monoclinic Tl₂Ti₂O₇ (P2₁/c) by Meep, on r²SCAN with the gap of HSE06 => wire-grid extinction ratio at 248 nm 42.5 dB, wire-grid transmittance at 248 nm 38 %
cubic Na₁₆In₄SnTe₁₂ (I23) by Meep, on r²SCAN with the gap of HSE06 => wire-grid extinction ratio at 248 nm 38.8 dB, wire-grid transmittance at 248 nm 43 %
orthorhombic MgRuAlB₆ (Pbam) by Meep, on r²SCAN => wire-grid extinction ratio at 248 nm 35.8 dB, wire-grid transmittance at 248 nm 44 %
rhombohedral AuSiP (R3m), gap: G0W0, wavelength: 248, period: 100, width: 30, height: 150 by Meep, on r²SCAN with the gap of G₀W₀@r²SCAN => wire-grid extinction ratio at 248 nm 40.1 dB, wire-grid transmittance at 248 nm 40 %